Q: What does HSE06@PBE give for ordered Si<sub>1.5</sub>Ge<sub>1.5</sub>N<sub>4</sub> in Pm?
A: The computed bandgap is 4.58 eV.